disilicon carbide (space group #10) was studied in DFT (r2SCAN), where its lattice constant a equals 4.609 Å, its lattice constant b equals 3.118 Å and its lattice constant c equals 10.72 Å.

A neutral sulfur antisite on the selenium site (S_Se) (site 2 of 5) in Sn₂TaSSe₅ (space group #156) (calculated in a cell of 36 atoms) was studied in HISS, where its density of states within about 0.4 eV of the Fermi level equals 0.193 states/eV per atom.

A neutral hydrogen interstitial defect (Hᵢ) in Sn₉Y₂Mg (space group #123) (calculated in a cell of 24 atoms) was studied in DFT (r2SCAN), where its density of states within about 0.4 eV of the Fermi level equals 0.442 states/eV per atom.

Silver substituting for gold (Ag_Au) in Au₆MgBa₂Si (space group #166) (1/18 substitution) was studied in DFT (r2SCAN), where its lattice constant a equals 6.804 Å, its lattice constant c equals 18.35 Å, its mean distance from the doped site to its 6 nearest neighbours equals 2.798 Å and its change in volume per atom equals 0.176 %.